Computed values

According to HSE12s, FeNi2ZnN [P4/mmm] (remark: doubtful) has a magnetization M of 0.44 Bohr magnetons per atom.